First-principles data

With PBEsol, we obtain for chromium dissolved at low concentration in alpha-titanium (P63/mmc, #194) an enthalpy of solution of Cr substituting for Ti of 0.92 eV, an enthalpy of solution of Cr substituting for Ti at the solubility limit of 1.09 eV and a Cr_Ti defect relaxation volume ΔV_rel of -4.6 Å³.

With PBEsol, we obtain for a dilute Cr solute in TiTa3C4 (Pm-3m) an enthalpy of solution of Cr substituting for Ti of 0.66 eV, an enthalpy of solution of Cr substituting for Ti at the solubility limit of 1.01 eV and a Cr_Ti defect relaxation volume ΔV_rel of -1.7 Å³.